First-principles data

Calculations on Y3RhB7 (Cmcm) with DFT-r2SCAN yield a real part of the dielectric function at 633 nm of 6.6 and an ε$_{2}$ at 633 nm of 13. With r2SCAN+rVV10, we obtain for the iridium vanadium telluride IrV$_{5}$Te$_{12}$ (#8) an average volume per atom of 26.1 Å³ per atom.